We ran r2SCAN on the Heᵢ⁰ defect in cubic Sc₅CuS₈ (F4̄3m) (28-atom cell, chemical potentials of the pure elements) and found that its E_f is 0.50 eV.
We ran rev-vdW-DF2 on C substituting for B in RuB2 (Pmmn) (1 in 16) and found that its DOS within ~0.4 eV of EF is 0.273 states/eV per atom.
We ran rMS-RPBEl on orthorhombic LaYSi₂ (Amm2) and found that its formation energy per atom is -0.75 eV per atom.
We ran PBEsol on orthorhombic HfMo₁₁Ge₄ (Immm) (two solute atoms near each other) (remark: doubtful) and found that its pair interaction energy E_int (negative values indicate attraction) is 0.383 eV.
When monoclinic Hg₃Mg₆Se₄S₂Te₃ (Cm) is calculated with r2SCAN, the hole effective mass mh* harmonically averaged over directions is 0.250 m_e and the energy of mixing ΔE_mix (reference states: HgMg₂Se₂Te and HgMg₂S₂Te, both in space group P3m1) is 0.062 meV per atom.
We ran r2SCAN on the Cᵢ⁰ defect in trigonal TiHf₄NbC₆ (P3m1) (48-atom supercell) and found that its maximum atomic displacement in the host lattice is 0.419 Å.
When the (010) surface plane of monoclinic Mg₂CdSe₃ (Cc) (thickness t = 12.7 Å) is calculated with TASK, the IP is 6.54 eV.
We ran PBEsol on Au2Ag7InSn2 (Amm2) and found that its DOS within ~0.4 eV of EF is 0.305 states/eV per atom.
When the (100) surface plane of tetragonal SrAc₂S₂H₄ (I4/mmm) (thickness t = 8.3 Å) is calculated with PBEsol, the γ_surf is 0.90 J m-2.
We ran HSE06 on tetragonal Co₂ZnAl₃ (P4/mmm) and found that its magnetization M is 0.22 μB per atom.
We ran HISS on the (100) surface plane of orthorhombic TaAlB (Cmcm) (thickness t = 8.2 Å) and found that its DOS within ~0.2 eV of EF is 0.521 states/eV per atom.
We ran r2SCAN on Ga substituting for Si in Hf3Si2 (P4/mbm) (1 in 12) and found that its DOS within ~0.4 eV of EF is 0.629 states/eV per atom.
We ran r2SCAN on orthorhombic Ba₆Au₃Sb₂As (Immm) and found that its Debye temperature (elastic) is 170.9 K.
We ran PBEsol on rhombohedral PdNiCu₂ (R3̄m) and found that its DOS within ~0.2 eV of EF is 0.748 states/eV per atom, its mean Fermi speed is 4.024 10⁵ m/s and its largest local magnetic moment (spin contribution) is 0.082 Bohr magnetons.
We ran PBEsol on PdPtNi4B2 (Pm) and found that its DOS within ~0.4 eV of EF is 0.751 states/eV per atom.
When the (112̄0) surface plane of trigonal SrRu₂O₆ (P3̄1m) (thickness t = 7.9 Å) is calculated with PBEsol, the γ_surf is 0.92 J m-2.